a-InGaZnO4 at a low density of 5.24 g/cm³, Ga atom (neighbours O at 1.84, 1.87 and 1.96 Å; nearest metal Ga at 3.03 Å; 1.75 Å from the defect) with the most spin in its sphere at an O vacancy (charge +1; the missing O was bonded to 2 Ga and 1 Zn; nearest metals Ga at 1.8 Å, Zn at 2.1 Å, Ga at 2.7 Å, Zn at 3.1 Å and Zn at 3.6 Å)
functional: LAK on r2SCAN geometries
remark: not checked against measurements; a learned potential made the glass; the isotropic part lacks core polarization; this form is never the stable one in HSE06
isotropic component of the ⁶⁹Ga hyperfine coupling tensor: 2768 MHz
principal value of A(⁶⁹Ga) with the smallest magnitude: 2690 MHz
principal ⁶⁹Ga hyperfine coupling constant of intermediate magnitude: 2690 MHz
largest-magnitude principal value of the ⁶⁹Ga hyperfine tensor: 2925 MHz